Computed values

Sc2Ge3Te6 [Cm], As substituting for Te (site 3 of 6), 1 in 18 by N12 → electronic density of states near the Fermi level (within about 0.4 eV) 0.204 states/eV per atom
molybdenum nickel nitride (Mo3Ni2N) [P4132, No. 213], H_i⁰, simulation box of 24 atoms by hybrid DFT (HSE06) → electronic density of states near the Fermi level (within about 0.4 eV) 0.372 states/eV per atom
manganese gallium germanide (MnGaGe) [P4/nmm, No. 129] by r2SCAN+rVV10 → electronic density of states near the Fermi level (within about 0.4 eV) 0.443 states/eV per atom, spin polarisation near the Fermi level -23.58 %, largest on-site spin moment 3.415 μ_B [experiment: ordered moment = 1.66 μB (Cu2Sb type, for Mn, M(I) site)]
iron nickel boride (Fe5Ni3B4) [Amm2, No. 38] by DFT (PBEsol) → electronic density of states near the Fermi level (within about 0.4 eV) 0.812 states/eV per atom, spin polarisation near the Fermi level -23.77 %, largest on-site spin moment 1.845 μ_B